DFT results

Crystal	System	Theory	Remark	Result
O-deficient, Mg-doped monoclinic ZrO2 (P21/c), 3.12% of cation sites holding Mg and 1.56% of O sites empty for charge neutrality	coherent with the (001) plane of the polar phase at +3% biaxial strain, in its own most stable orientation, one SQS supercell (Zr31MgO63)	DFT-PBEsol	not checked against measurements	energy relative to the polar orthorhombic Pca2_1 film -110.9 meV per formula unit
beta-silicon nitride	B-C pair (BSi–CSi), global-minimum configuration found for each charge state	hybrid DFT (HSE06)	the pair may not be bound; not checked against measurements	V_rel (q = -1, EF = VBM) -18.3 Å³; trace of the relaxation volume tensor for q = -1, EF at the CBM -20.5 Å³; formation energy shift per percent of tensile biaxial (001) strain, q = -1, at EF = EV 466 meV/%; lowest slope of formation energy vs. tensile strain among defect orientations, uniaxial stress along [100], charge -1, Fermi level at the valence band maximum 124 meV/%; formation energy change per unit tensile strain under [100] uniaxial stress, highest value over orientations, q = -1, EF at the valence band maximum 150 meV/%
Σ5 (310)[001] symmetric tilt grain boundary in CsCl-type RhAl	-	r²SCAN + Landauer transport	this method missed its lab check on pure metals' clean boundaries	specific resistance (resistance × area) 2.05 fΩ m²; average electron reflection coefficient 48.1 %; conductance per area from the Landauer formula 0.2349 ×10¹⁵ S/m²
fluorinated monoclinic HfO2(-111), with 18.3 F per nm²	one impact of a neutral 35 eV Ar atom, incident along the normal, aimed at a point 0.1 Å from the highest Hf atom, on a line that passes 0.54 Å from F 1.8 Å above the top and 0.10 Å from Hf at the top, slab at 0 K, depths below the host's highest atom, negative above it	r²SCAN molecular dynamics	one trajectory, not a mean	E_kin,slab(t = 1 fs) 0.00 eV; E_kin,slab(t = 6 fs) 0.00 eV; E_kin,slab(t = 11 fs) 0.05 eV; E_kin,slab(t = 16.5 fs) 2.76 eV; E_kin,slab(t = 19.1 fs) 7.80 eV; E_kin,slab(t = 24.9 fs) 19.34 eV
a-Al2O3 slab with 7.2 surface OH per nm²	reaction O-H* + InMe3 → O-InMe2* + CH4 (InMe3 = trimethylindium), 1.11 nm² supercell	rev-vdW-DF2//r²SCAN+rVV10	r2SCAN+rVV10 missed its lab check on barriers; one patch of a glass that a learned potential made; the slab has a lower form	ΔETS (vs. separated reactants) -0.69 eV
gas-phase reaction ScHCl2 → ScCl2 + H	-	a collision-limit estimate on r²SCAN-D4//PBE0-D3(BJ)	not checked against measurements	log₁₀ of the upper-bound high-pressure-limit rate coefficient in s⁻¹ at 200 °C -15.1; log₁₀ of the upper-bound high-pressure-limit rate coefficient in s⁻¹ at 300 °C -9.7; log₁₀ of the upper-bound high-pressure-limit rate coefficient in s⁻¹ at 400 °C -5.9
non-crystalline In–Ga–Zn oxide with [In]:[Ga]:[Zn] = 1:4:1	O atom (bonded to 2 Ga and 1 Zn; 3.98 Å from the defect) at an O vacancy holding one H (charge +1; as H on metal; the missing O was bonded to 3 Ga; nearest metals Ga at 1.8 Å, Ga at 2.0 Å, Ga at 2.1 Å, Ga at 2.8 Å and Ga at 3.4 Å)	DFT (r2SCAN)	such values missed their lab check; a learned potential made the glass	¹⁷O quadrupole coupling C_Q (eQV_zz/h) 6.28 MHz; quadrupole asymmetry parameter η 0.36
monoclinic zirconia	Al-N pair (AlZr–NO), charge +2, on the O site with 3 Zr at 2.05 to 2.16 Å, atom: N with 2 O at 1.42 to 1.46 Å, 1 Al at 1.90 Å and 1 Zr at 2.45 Å, part of the defect	PBEsol ΔSCF on r²SCAN geometries	such values missed their lab check	N 1s BE shift referenced to the nitrogen-on-oxygen defect with charge -1 5.59 eV
loss of one I atom from adsorbed Al(CH2CHCH2)I2 to the Al/Ni-terminated NiAl(110) surface, leaving Al(CH2CHCH2)I* and I*	-	optB88-vdW//rev-vdW-DF2	this method puts whole depositions too far uphill; a bond is so stretched that an adsorbate may be little more than its pieces	reaction energy relative to isolated adsorbed species, without coadsorbate interactions -0.05 eV
an isolated pair of neutral Al and Mn atoms	lowest electronic state found, relative to the separate atoms	scalar-relativistic ωB97M-V	not checked against measurements	E_int at R = 0.15 Å 11079.9 eV; E_int at R = 0.2 Å 6326.0 eV; E_int at R = 0.25 Å 4015.4 eV; E_int at R = 0.3 Å 2704.2 eV; E_int at R = 0.35 Å 1826.4 eV; E_int at R = 0.4 Å 1268.5 eV
amorphous SiO2 slab terminated with OH at an areal density of 4.1 nm⁻²	etch step (*O)2Si(OH)2 + H3PO4(g) → (*O)Si(OH)2(OPO(OH)2) + *OH (H3PO4 breaking the Si-O back bond; once the site has reacted with 1 H2O), at the Si atom initially coordinated to four O atoms at 1.61, 1.63, 1.63 and 1.63 Å, breaking the 1.63 Å bond, 1.45 nm² supercell	HSE06-D3(BJ)//r²SCAN+rVV10	r2SCAN+rVV10 missed its lab check on barriers; a higher saddle may lie on the way; one patch of a glass that a learned potential made; one site of one small amorphous model; the surface is metastable, as it has a lower form	activation energy from the adsorbed state 1.21 eV; transition state energy ETS referenced to the free reactants -0.27 eV; reverse barrier 0.74 eV
BCl2 + F⁺ + 2e⁻ channel in the electron ionization of gas-phase BFCl2	-	PBE0-D3(BJ)//ωB97X-D3(BJ)	not checked against measurements	thermochemical threshold at 0 K 24.34 eV
a-InGaZnO4 (low density, 5.24 g/cc)	O atom (bonded to 2 In, 1 Ga and 1 Zn; to 1 In, 1 Ga and 1 Zn without the defect; 3.79 Å from the defect) at an O vacancy (charge +2; the missing O was bonded to 1 In, 1 Ga and 1 Zn; nearest metals Zn at 2.2 Å, Ga at 3.0 Å, Zn at 3.4 Å, In at 3.4 Å and Zn at 3.4 Å)	DFT (r2SCAN)	not checked against measurements; a learned potential made the glass; the structure isn't a minimum in HSE06; includes a lasting rearrangement of the glass; without the cell's charged background, about 0.2 eV higher per unit of positive charge; with the core hole its sign may differ	O 1s binding energy shift without final-state effects, relative to the O average in the defect-free film 0.39 eV; O 1s binding energy shift in the initial-state approximation, relative to the same atom without the defect 0.47 eV
gaseous Mo(Me-amd)2	name: bis(N,N'-dimethylacetamidinato)molybdenum	binary-encounter-Bethe (BEB) theory on Hartree-Fock orbitals with an ωB97M-V threshold	not checked against measurements; Hartree-Fock's electronic state may differ from DFT's	peak electron-impact TICS 34.3 Å²; peak position of the electron-impact ionization cross section 76 eV
SiC(ads) → C(ads) + Si(ads) on CoAl(110) with Al/Co termination	-	optB88-vdW//rev-vdW-DF2	the same calculation in rev-vdW-DF2 missed its lab check	energy barrier for the surface reaction from the adsorbed initial state 0.42 eV
low-k organosilicate glass (SiCOH) with a 2:3 CH3:Si ratio (Si27C18O45H54 supercell)	reaction Si-CH3 + HF → Si-F + CH4 of one molecule with one Si-CH3 bond, at one 1.83 Å bond picked for a low transition state, with the attacked Si bonded to 3 O and 1 C, and the leaving C to 3 H and 1 Si at angles of 109°, 110° and 113° to the bond, before the molecule comes	r²SCAN+rVV10	the glass is a bond-switching model	Bader charge on Si at the site of attack 3.16 e; Bader charge q(C) of the leaving atom -0.79 e
a shorted capacitor of tetragonal (P4mm) PbZr0.5Ti0.5O3 (001) between IrO2-ended SrIrO3(001) electrodes	17 cation planes thick, ending in PbO, ordered alloy, cubic perovskite SrIrO3 strained to fit the film, abrupt single-domain model, planes counted from the interface that the polarization points away from	r²SCAN+rVV10	not checked against measurements	average cation Bader charge in cation layer 13 1.40 e; average cation Bader charge in cation layer 14 2.46 e; average cation Bader charge in cation layer 15 1.40 e; average cation Bader charge in cation layer 16 2.46 e; average cation Bader charge in cation layer 17 1.38 e
cyclo[CH(SiCl2)CHCHCHCH] adsorbed on Si-terminated IrSi(011) (axes b < a < c)	-	optB88-vdW//rev-vdW-DF2	the same calculation in rev-vdW-DF2 missed its lab check	E_f (vs. HCl(g), SiH4(g), CH4(g), H2(g)) 1.39 eV
dissociative attachment process e + CHFClBr → F + CHClBr⁻ in the gas phase	-	r²SCAN-D4//ωB97X-D3(BJ)	not checked against measurements	thermochemical threshold at 0 K 3.10 eV
the gas-phase dissociation CClBrI⁺ → CBrI + Cl⁺	-	ωB97M-V//ωB97X-D3(BJ)	not checked against measurements	fragmentation energy at 0 K 8.34 eV
Ru(dmbd)(CO)3 adsorbed on Ru(10-11)	dmbd: 2,3-dimethylbutadiene	detailed balance with unit sticking on optB88-vdW//rev-vdW-DF2	the same calculation in rev-vdW-DF2 missed its lab check on binding energies; some starts fell apart, so it may be short-lived	log10(k_des/s⁻¹) at 200 °C -24.6; log10(k_des/s⁻¹) at 300 °C -16.7; log10(k_des/s⁻¹) at 400 °C -11.2
Si (silicon)	Au-Sb pair (AuSi–SbSi), spin magnetic moments of 2 and 1 μB in charge states 0 and -1, respectively	HSE06 + one-dimensional multiphonon theory	the spin is unsure; from an extrapolated curve; such values missed their lab check badly, and real capture can be far faster	electron capture cross section by direct multiphonon emission at 300 K for the defect in charge state 0 4.1e-17 cm²; electron capture cross section by direct multiphonon emission at 150 K for the defect in charge state 0 6.4e-18 cm²; electron capture cross section by direct multiphonon emission at 450 K for the defect in charge state 0 8.1e-17 cm²; electron capture coefficient Cn at 300 K by direct multiphonon capture, initial charge state 0 8.5e-10 cm³/s; Ea of the electron capture cross section around 300 K, defect initially in charge state 0 0.05 eV
H-transfer step from adsorbed CH2NH2 to the Rh(111) surface, CH2NH2* → CH2NH* + H*	-	harmonic transition-state theory on RPBE//rev-vdW-DF2	-	log10 k_fwd (s⁻¹) at 200 °C -0.4; log10 k_fwd (s⁻¹) at 300 °C 1.9; log10 k_fwd (s⁻¹) at 400 °C 3.5; base-10 logarithm of the per-site reverse rate constant in s⁻¹ at 300 °C and unit coverages 2.6
single adatom of Cu on Ta(110) with one quarter of its top-layer sites taken by Pb	-	RPBE	not checked against measurements; the added element's arrangement is assumed	lowest-barrier direction's hop activation energy 0.784 eV; activation barrier for atomic exchange between the adatom and the surface layer 0.735 eV
SiO2 on 4H-SiC(0001) and (000-1) (model 2)	C atom (bonded to 3 Si at 1.79 to 1.80 Å; 0.0 Å from the defect's centre; 0.8 Å into the 4H-SiC from the interface at the C face (000-1) of 4H-SiC) at a C dangling bond (backed by three Si) (charge -1; 0.8 Å into the 4H-SiC from the interface at the C face (000-1) of 4H-SiC) in a stack	PBEsol ΔSCF on HSE06 geometries	atoms' shifts narrowly missed their lab check; one small model of the interface	C 1s binding energy shift with respect to the same atom without the defect -2.08 eV; initial-state part of the defect-induced C 1s BE shift (same atom, with vs. without the defect) -1.63 eV; contribution of final-state screening to the carbon 1s XPS shift compared with the same atom without the defect -0.45 eV
gas-phase dissociative electron attachment e⁻ + HfF(NMe2) → HfF + NMe2⁻	-	r²SCAN-D4//ωB97X-D3(BJ)	not checked against measurements	thermochemical threshold at 0 K 3.27 eV
a shorted capacitor of wurtzite Al0.75Sc0.25N (0001) between Zr(0001) electrodes	8 cation planes thick, ordered alloy with zigzag chains of the rarer cation, hcp Zr strained to fit the film, single domain, at the interface that the polarization points toward	r²SCAN+rVV10	not checked against measurements; an interface reacted	areal density of N(film)–Zr(electrode) contacts 2.8 per nm²; minimum N(film)–Zr(electrode) interatomic distance d_min 2.63 Å; mean contact distance d(N_film–Zr_electrode) 2.63 Å; areal density of Al(film)–Zr(electrode) contacts 25.1 per nm²; minimum Al(film)–Zr(electrode) interatomic distance d_min 2.93 Å; mean contact distance d(Al_film–Zr_electrode) 3.03 Å
the gas-phase ion-pair formation e⁻ + SiFClBr → SiClBr⁺ + F⁻ + e⁻	-	PBE0-D3(BJ)//ωB97X-D3(BJ)	not checked against measurements	thermochemical threshold at 0 K 10.69 eV
non-crystalline In–Ga–Zn oxide with [In]:[Ga]:[Zn] = 1:2:1	Zn atom (neighbours O at 1.89, 1.99 and 2.01 Å; nearest metal Ga at 2.91 Å; 1.77 Å from the defect) at an O vacancy (charge +1; the missing O was bonded to 2 Ga and 1 Zn; nearest metals Zn at 1.8 Å, Ga at 1.9 Å, Ga at 2.3 Å, Ga at 2.9 Å and Ga at 3.6 Å)	HSE06 on r²SCAN geometries	not checked against measurements; a learned potential made the glass; the isotropic part lacks core polarization; this form is never the stable one in HSE06	zinc-67 isotropic hyperfine constant 121 MHz; smallest-magnitude principal value of the ⁶⁷Zn hyperfine tensor 111 MHz; zinc-67 principal hyperfine parameter A of intermediate magnitude 115 MHz; ⁶⁷Zn hyperfine principal value (largest in magnitude) 138 MHz
the transition state of the gas-phase reaction HfCp2Cl2 + HOSiH2OSiH2OH → Hf(OSiH2OSiH2OH)CpCl2 + CpH	singlet path, step 1 of 2; path: direct proton transfer from the second OH; second reactant: a molecular model of a pair of neighbouring silanols; surface modeled: silica	ωB97X-D3(BJ)	-	magnitude of ν_imag 1090 cm^-1; d(Hf–O) of the additional bond between the reactants 2.16 Å; Mayer bond order of the additional Hf–O bond between the two reactants 0.58; d(C–H) of the additional bond between the reactants 1.87 Å; Mayer bond order of the additional C–H bond between the two reactants 0.15; sum of Hirshfeld atomic charges Σq over the fragment from reactant 1 -0.07 e
non-crystalline In–Ga–Zn oxide with [In]:[Ga]:[Zn] = 2:1:1	In atom (bonded to 5 O; 2.96 Å from the defect) at interstitial H (charge -1; as H on metal; nearest metals Zn at 1.6 Å, Ga at 1.8 Å, In at 3.0 Å, In at 3.2 Å and Zn at 3.3 Å)	HSE06 on r²SCAN geometries	such values missed their lab check, which had only other elements; a learned potential made the glass; usually not the lowest form at this charge	¹¹⁵In NQCC (C_Q) 280 MHz
aqueous cleavage of the Al-O bond of Al(OH)2(H2O)-OSi(OH)3 (a cluster model of a silicate of Al) by acetic acid	3 additional explicit water molecules, 1 M etchant, pathway in which the metal first binds the incoming group	B3LYP-D4/C-PCM	this method missed its lab check; the metal has fewer neighbors than in many solids, so may react far more easily than its film; the metal may hold too few waters; ωB97M-V's barriers on metals are below measured ones; forms with a further bridge, which can be much lower, were left out	Gibbs free energy increase at 25 °C between the two points that define the ωB97M-V barrier 24.1 kJ mol⁻¹